First-principles data

Calculations on the etch step *HfF5 + *O + HF(g) + H2O(g) → *HfF5-F + *O-H + H2O(g) (HF splitting its H-F bond over HfF5 and O, with H2O as the proton's relay) on amorphous HfO2 with 6.7 F per nm² (at a site where one Hf atom starts bonded to F at 1.89, F at 2.06, F at 2.09, F at 2.15, F at 2.16, O at 1.96 Å, 1.19 nm² cell) with ωB97M-V//r2SCAN+rVV10 (remark: not checked against measurements; a better way to the gas may need less; one patch of a glass that a learned potential made; one site of one small amorphous model; the surface is metastable, as it has a lower form) yield a product desorption energy of 0.90 eV.
With PBEsol ΔSCF on r2SCAN+rVV10 geometries, we obtain for a Ta atom (bonded to 5 Cl, and to O of the surface) of intact adsorbed TaCl5 on hydroxylated α-Al2O3(0001), with 15.3 bridging OH per nm² (coverage 0.73 per nm²) (remark: its lab check passed, but had no case like this; its calibration, in a metal, may not carry over; a bond of the surface opens; less sure, as electrons probably drifted into a level that the hole pulls down; less sure for a transition metal in a compound) a Ta 4f7/2 core-level binding energy (CLBE, from the surface's pre-adsorption vacuum level, aligned to one measured peak) of 30.67 eV.
With r2SCAN+rVV10//rev-vdW-DF2, we obtain for CH2CHCCH2 on Ir(111) (remark: the same calculation in rev-vdW-DF2 missed its lab check) a formation energy with CH4(g) and H2(g) as reference states of 2.71 eV.
Calculations on a Zn atom (bonded to 4 O; 2.04 Å from the defect) at an O vacancy holding one H (charge +1; as H on metal; the missing O was bonded to 2 Ga and 1 Zn; nearest metals Zn at 2.0 Å, Ga at 2.5 Å, Ga at 3.3 Å, In at 3.6 Å and In at 3.7 Å) in low-density a-InGaZnO4 model with ρ = 4.75 g·cm⁻³ with DFT-r2SCAN (remark: not checked against measurements; a learned potential made the glass; includes a lasting rearrangement of the glass; without the cell's charged background, about 0.2 eV higher per unit of positive charge; with the core hole its sign may differ) yield an initial-state Zn 1s core-level binding energy shift relative to the Zn average in the defect-free film of 0.58 eV and an initial-state Zn 1s core-level binding energy shift relative to the same atom in the defect-free structure of 0.43 eV.
With r2SCAN ΔSCF on r2SCAN+rVV10 geometries, we obtain for an N atom (in C9H17HfN2; bonded to 2 C and Hf, and to Ti of the surface; one of 2 alike) of the adsorbed product of the step HfCp(NMe2)3 → Hf(C5H5)(NMe2)2* + NMe2* on pristine TiN (100) facet (coverage 0.86 per nm²) (remark: its lab check passed, but had no case like this; the program warned about the relaxation's electronic state; the product may have lower forms) a N 1s core-level shift excluding final-state screening, relative to the same line of the substrate of 0.94 eV.
With r2SCAN+rVV10, we obtain for a Pca2_1 ZrO2 (011) slab in vacuum (8 cation layers) (polar axis c, in-plane lattice relaxed, with areas as cut, bare, faces named by its polarization as cut) (remark: this method missed its lab check; the film left that phase as it relaxed, and what it became depends on the search) a Δd_7,8/d_bulk (cation layers counted from the positive-polarization face) of -38.9 %.
Calculations on the gas-phase Br-loss channel [NF2Br]⁺ → [NF2]⁺ + Br with ωB97M-V//ωB97X-D3(BJ) (remark: not checked against measurements) yield a dissociation energy at 0 K of 1.68 eV.
With CCSD(T)//ωB97X-D3(BJ), we obtain for the gas-phase dissociative ionization e⁻ + EtCOMe → CH3C(O)CH2⁺ (rearranged) + CH3 + 2 e⁻ (parent molecule: 2-butanone) a thermochemical threshold E_th(0 K) of 10.31 eV.
Calculations on a slab of GaN(0001) passivated with OH on ¾ of its uppermost Ga atoms and H2O on the remaining ¼, after one-for-one replacement of OH by Br to a coverage of 1.0 Br/nm² (1.05 nm² cell) with r2SCAN+rVV10 (remark: from a provisional projection; the polar slab has an unscreened field; the starting surface has a lower form) yield a pre-modification mean ICOHP of the back bonds to N that survive, at surface Ga that becomes bonded to 1 added Br of -5.61 eV and a final-state average ICOHP of the unbroken back bonds to N of surface Ga atoms having 1 added Br neighbours of -5.64 eV.
With DFT-r2SCAN, we obtain for an O atom (bonded to 1 In and 3 Zn; 2.82 Å from the defect) at an O vacancy holding one H (charge +1; as H on metal; the missing O was bonded to 2 In and 2 Zn; nearest metals In at 2.1 Å, Zn at 2.2 Å, Zn at 2.6 Å, In at 2.6 Å and Zn at 3.3 Å) in a-In-Zn-O (cation ratio In:Zn = 2:1) (remark: not checked against measurements; a learned potential made the glass; without the cell's charged background, about 0.2 eV higher per unit of positive charge; with the core hole its sign may differ) an initial-state O 1s core-level binding energy shift relative to the O average in the defect-free film of -0.24 eV and an initial-state O 1s core-level binding energy shift relative to the same atom in the defect-free structure of -0.27 eV.
Calculations on monoclinic HfO2 of space group P21/c doped with Al (3.12% of cation sites) and Gd (3.12% of cation sites), compensated by vacancies on 1.56% of O sites (stress-free, one quasi-random Hf30AlGdO63 cell) with DFT-HSE06 (remark: not checked against measurements) yield a pseudocubic lattice parameter, shortest axis of 5.139 Å, a second-longest pseudocubic lattice parameter of 5.175 Å and a length of the longest pseudocubic cell edge of 5.290 Å.
Calculations on the aqueous-phase ligand exchange [Mn(H2O)6]²⁺ + NO3⁻ → [Mn(NO3)(H2O)5]⁺ + H2O (ligand, in any protonation state: nitrate) with LC-ωPBE-D3(BJ)/SMD//B3LYP-D4 with no outer waters (remark: the same calculation in ωB97M-V/SMD missed its lab check; the method's mean absolute error on like measurements is 8.8 log units) yield a log10 K_assoc at T = 25 °C of 1.1.
Calculations on an ordered monolayer of the thiol C11H24OS (R-SH → RS* + ½ H2, R = 11-hydroxyundecyl) on bare Ru(0001) (5.29 molecules per nm², 1 per cell) with rev-vdW-DF2 (remark: this kind of calculation missed its lab check) yield a film thickness from the topmost atom of the uncoated substrate to the topmost atom of the monolayer, ignoring hydrogen of 17.2 Å.
With r2SCAN+rVV10, we obtain for CH3 on a Si(100)-(2×1) slab whose dimer atoms each carry one Cl (coverage 0.85 per nm², intact) (remark: a bond of the surface opens) a substrate deformation energy E_def,sub of 2.61 eV, an adsorbate contribution to the deformation energy of 0.34 eV, an E_int between the deformed adsorbate and surface of -3.72 eV, a nonlocal vdW term of the adsorption energy of -0.20 eV, a change in zero-point energy upon adsorption of 0.19 eV and a harmonic wavenumber of the highest-frequency adsorbate mode of 3124 cm⁻¹.
Calculations on interstitial O next to interstitial O in 4H-SiC in P63mc (4H polytype, charge +1, spin 1/2, about Cs symmetry, nucleus: Si with 2 O at 1.58 to 1.70 Å and 2 C at 1.78 Å, 2.61 Å from the atom with the most spin) with r2SCAN on HSE06 geometries (remark: this charge is never the stable one; the isotropic part lacks core polarization) yield an isotropic part of the ²⁹Si hyperfine tensor of -21.9 MHz and a ²⁹Si anisotropic hyperfine parameter b (with A∥ = a + 2b) of -5.37 MHz.
Calculations on amorphous indium gallium oxide (1:2 In:Ga) with one O replaced by N (at an O site originally bonded to Ga at 1.84 Å, Ga at 1.88 Å, In at 2.17 Å, Fermi level at the conduction band minimum, against ½N2 and ½O2) with DFT-r2SCAN (remark: a learned potential made the glass; not checked against measurements, and a related check on crystals missed; one site in one model) yield an energy required to form the defect in charge state -1 of 4.04 eV.
With ωB97M-V//ωB97X-D3(BJ), we obtain for the gas-phase dissociation WF5(OiPr)⁻ → WF4(OiPr)⁻ + F (remark: not checked against measurements) a dissociation energy at 0 K of 5.63 eV.
Calculations on gaseous NbFCl (name: chlorofluoroniobium) with ωB97M-V//ωB97X-D3(BJ) (remark: not checked against measurements) yield a VIE of 8.11 eV, an adiabatic IE of 7.97 eV and an E(neutral) − E(anion) with both at the neutral equilibrium geometry of 1.18 eV.
With DFT-HSE06, we obtain for the P–H complex (P_Si–H_i) in β-Si3N4 (net spin 0 μB at charge +2 and 1 μB at charge +1, in a metastable form at charge +1) (remark: one charge is never the lowest (negative U); the pair isn't bound at some charges; from an extrapolated curve; such barriers missed their lab check, and real ones can be far lower) a classical electron capture barrier at charge +2 from the configuration coordinate diagram of 0.11 eV, a Marcus activation energy for electron capture by the defect in charge state +2 of 0.00 eV and a Marcus barrier for valence-band hole capture by the +1 charge state of 1.19 eV.
Calculations on an O atom (in C2H5O; bonded to C, and to Al of the surface) of reacted EtOH (split into C2H5O (on Al) and H (on N)) on pristine AlN (10-10) facet (coverage 1.08 per nm²) with r2SCAN ΔSCF on r2SCAN+rVV10 geometries (remark: not checked against measurements; other products may be lower) yield a core-level O 1s binding-energy shift (relative to O bonded to H and C in gaseous EtOH) of -3.19 eV, an initial-state part of the O 1s shift (relative to O bonded to H and C in gaseous EtOH) of -1.07 eV and a final-state (screening) part of the O 1s shift (relative to O bonded to H and C in gaseous EtOH) of -2.12 eV.
With DD-r2SCAN, we obtain for Mo at the Ge position in rutile GeO2 (in its lowest form at each charge) (remark: not checked against measurements) an E(+1/0) - E_VBM of 2.90 eV, a shift per unit pressure of the (+1/0) defect level measured from the valence band edge, E_T − E_V of 9 meV/GPa and a rate of change with pressure of E_C − E_T for the (+1/0) level of 43 meV/GPa.
With r2SCAN+rVV10, we obtain for the reaction Si-Si + HF → Si-F + H-Si of one molecule with one Si-Si bond in hydrogenated amorphous silicon-carbon alloy (a-SiC:H) with 42 at.% H (model composition Si40C44H60) (at one 2.21 Å bond picked as typical, with the attacked Si bonded to 1 H, 2 C and 1 Si, and the leaving Si to 3 C and 1 Si at angles of 88°, 100° and 115° to the bond, with the molecule beside it, before it reacts) (remark: the glass is a bond-switching model) a distance between the attacked and leaving Si atoms of 2.21 Å, a Si–F distance (attacked atom to the molecule's F) of 4.45 Å, a distance between the attacking molecule's fluorine and the transferring hydrogen of 0.97 Å and a distance of the transferred hydrogen atom from the leaving silicon atom of 6.09 Å.
With rev-vdW-DF2, we obtain for AlH2I adsorbed on Al/Ni-terminated NiAl(110) (remark: this method missed its lab check) a ΔE_ads (negative for stable adsorption) of -2.09 eV and a formation energy relative to Al(s), HI(g) and H2(g) of -2.14 eV.
Calculations on the reaction Ni(EtCp)* + H* → Ni* + EtCpH* on Ni-terminated δ-Ni2Si(100) (axes b < a < c) (EtCpH: 1-ethylcyclopentadiene) with harmonic transition-state theory on optB88-vdW//rev-vdW-DF2 (remark: the same calculation in rev-vdW-DF2 missed its lab check on barriers; the saddle is only one stage's, and another may be higher; DFT didn't follow the whole path) yield a log10 of the forward rate constant in site⁻¹ s⁻¹ at 200 °C and unit coverages of 5.2, a log10 of the forward rate constant in site⁻¹ s⁻¹ at 300 °C and unit coverages of 6.6, a log10 of the forward rate constant in site⁻¹ s⁻¹ at 400 °C and unit coverages of 7.6 and a log₁₀(k_−1/s⁻¹), reverse step, per site with θ = 1 for each reacting adsorbate, T = 300 °C of 7.9.